## Tl2YAuCl6 (No. 225)
PBE results
formation enthalpy: -1.29 eV per atom